Computed values

MoP2 (space group Cmc2_1, #36), [001]–[010] shear strain: +6.75% by HSE => average DOS within approximately ±0.2 eV of the Fermi level 0.118 states/eV per atom, E_strain 35.58 meV per atom, shearing stress 11.63 GPa
Cu3YAs2 (space group P-3m1, #164) by GGA-PBEsol => average DOS within approximately ±0.2 eV of the Fermi level 0.092 states/eV per atom, elastic tensor component C11 214.5 GPa, elastic tensor component C12 88.01 GPa, elastic tensor component C13 66.48 GPa, elastic tensor component C33 164.1 GPa, elastic tensor component C44 22.26 GPa
CrB-type SrSi (space group Cmcm) by WC => average DOS within approximately ±0.2 eV of the Fermi level 0.384 states/eV per atom
Pd2PtHf (space group P4/mmm, #123) by GGA-PBEsol => average DOS within approximately ±0.2 eV of the Fermi level 0.192 states/eV per atom, mean carrier speed at the Fermi energy 3.337 10⁵ m/s, arithmetic mean of the Voigt and Reuss shear moduli 106.9 GPa, aggregate Young's modulus Y (VRH) 276.4 GPa, elastic tensor component C11 335.1 GPa, elastic tensor component C12 176.2 GPa
Ti3TaRu4 (space group P4/mmm) by HISS => average DOS within approximately ±0.2 eV of the Fermi level 0.193 states/eV per atom
GePb2C2Sn (space group I-4m2) by LDA (VWN) => average DOS within approximately ±0.2 eV of the Fermi level 0.425 states/eV per atom
Ga5IrTi3 (space group P-62m, #189), lattice parameters set to Zr3IrGa5 values by LDA => average DOS within approximately ±0.2 eV of the Fermi level 0.722 states/eV per atom
V2Se3 (space group R-3c, #167) by r²SCAN (remark: not the ground state; doubtful) => average DOS within approximately ±0.2 eV of the Fermi level 0.837 states/eV per atom
Mg2Ge (space group P4/nmm, #129) by LDA (VWN) => average DOS within approximately ±0.2 eV of the Fermi level 0.284 states/eV per atom
TiHf2In (space group P4/mmm, #123) by GGA-PBEsol => average DOS within approximately ±0.2 eV of the Fermi level 0.958 states/eV per atom, mean carrier speed at the Fermi energy 2.966 10⁵ m/s
Zr6Ga2P (space group P-62m) by rMS-RPBEl => average DOS within approximately ±0.2 eV of the Fermi level 0.888 states/eV per atom
MgZr2ScN (space group P4/mmm, #123), under biaxial strain of +2.4% in the (001) plane, other dimensions fixed by GGA-PBEsol => average DOS within approximately ±0.2 eV of the Fermi level 0.504 states/eV per atom, E_strain 19.70 meV per atom, average of the two in-plane principal stresses (tension taken as positive) 6.894 GPa
AlB3P2As2 (space group P3m1), +2% biaxial strain in the (0001) plane by r²SCAN => average DOS within approximately ±0.2 eV of the Fermi level 0.066 states/eV per atom, E_strain 9.637 meV per atom, average of the two in-plane principal stresses (tension taken as positive) 5.224 GPa
CuPd2Zn (space group Fm-3m, #225), under biaxial strain of -1.6% in the (110) plane by HSE => average DOS within approximately ±0.2 eV of the Fermi level 0.120 states/eV per atom, E_strain 6.225 meV per atom, average of the two in-plane principal stresses (tension taken as positive) -4.735 GPa
InCuTi (space group P6_3/mmc, #194) by SCAN+rVV10 => average DOS within approximately ±0.2 eV of the Fermi level 0.803 states/eV per atom
Nb2WCN2 (space group Amm2, #38) by LAK => average DOS within approximately ±0.2 eV of the Fermi level 0.076 states/eV per atom
RuRhP (space group F-43m) by r²SCAN => average DOS within approximately ±0.2 eV of the Fermi level 0.929 states/eV per atom, mean carrier speed at the Fermi energy 4.816 10⁵ m/s, direction-averaged Drude plasma frequency 7.465 eV, direction-averaged resistivity scaling figure of merit (ρ0λ) 5.756 10⁻¹⁶ Ω m²
ordered Sn0.375Ge0.625 (space group Cm, #8), under biaxial strain of +1% in the (001) plane by rSCAN => average DOS within approximately ±0.2 eV of the Fermi level 0.044 states/eV per atom
AlTiSr2O6 (space group Fm-3m, #225) by WC => average DOS within approximately ±0.2 eV of the Fermi level 0.445 states/eV per atom
NbNi2Sn (space group Fm-3m) by LDA => average DOS within approximately ±0.2 eV of the Fermi level 0.600 states/eV per atom, mean carrier speed at the Fermi energy 3.930 10⁵ m/s
CoIrSi2 (space group Pmn2_1, #31), lattice parameters set to IrPdSi2 values by vdW-DF => average DOS within approximately ±0.2 eV of the Fermi level 0.790 states/eV per atom
Cd2Sr2SiGe (space group P4mm, #99), lattice parameters set to Sr2Mg2SiGe values by HISS => average DOS within approximately ±0.2 eV of the Fermi level 0.115 states/eV per atom
MoNi (space group P4/mmm), on the lattice of MoIr by r2SCAN+rVV10 (remark: doubtful: the cells may be in different spin or electronic states, so their differences needn't come from the stated change) => average DOS within approximately ±0.2 eV of the Fermi level 0.846 states/eV per atom, mean carrier speed at the Fermi energy 4.494 10⁵ m/s, direction-averaged Drude plasma frequency 6.361 eV, bare in-plane plasma frequency ωp,ab 6.934 eV, c-axis unscreened plasma energy 5.023 eV, direction-averaged resistivity scaling figure of merit (ρ0λ) 7.014 10⁻¹⁶ Ω m²
CuIrW2 (space group I4/mmm, #139) by vdW-DF-cx => average DOS within approximately ±0.2 eV of the Fermi level 1.058 states/eV per atom, mean carrier speed at the Fermi energy 3.246 10⁵ m/s
CuPd2Mg (space group Fm-3m, #225) by LDA => average DOS within approximately ±0.2 eV of the Fermi level 0.176 states/eV per atom, mean carrier speed at the Fermi energy 9.575 10⁵ m/s
V2Ba2Se2OF2 (space group I4/mmm, #139), [100] axis strained uniaxially by -1.5% by PBEsol+SOC (remark: not the ground state) => average DOS within approximately ±0.2 eV of the Fermi level 0.628 states/eV per atom, maximum atom-resolved spin moment 1.784 μB, magnitude of the largest atomic orbital magnetic moment 0.006 μB
AgPd4Y (space group F-43m, #216) by GGA-PBEsol => average DOS within approximately ±0.2 eV of the Fermi level 0.780 states/eV per atom, arithmetic mean of the Voigt and Reuss shear moduli 61.34 GPa, aggregate Young's modulus Y (VRH) 161.9 GPa, elastic tensor component C11 215.8 GPa, elastic tensor component C12 116.2 GPa, elastic tensor component C44 70.54 GPa
L12 Pd3Fe by LDA => average DOS within approximately ±0.2 eV of the Fermi level 1.134 states/eV per atom, DOS spin polarization near EF -55.69 %, maximum atom-resolved spin moment 3.121 μB [experiment: ordered moment = 2.73 μB (AuCu3 type, for Fe, literature value, atomic order possibly incomplete)]
Pt2B (space group P6_3/mmc, #194) by LDA => average DOS within approximately ±0.2 eV of the Fermi level 0.564 states/eV per atom, energy difference ΔE with respect to the Pnnm phase 56.92 meV per atom
Rh4GaAl3 (space group P4/mmm) by HSE => average DOS within approximately ±0.2 eV of the Fermi level 0.203 states/eV per atom
Ga5N4As (space group Imm2, #44) by GGA-PBEsol => average DOS within approximately ±0.2 eV of the Fermi level 0.087 states/eV per atom
HfSc2N (space group Immm, #71) by r2SCAN+SOC => average DOS within approximately ±0.2 eV of the Fermi level 0.739 states/eV per atom, mean carrier speed at the Fermi energy 2.761 10⁵ m/s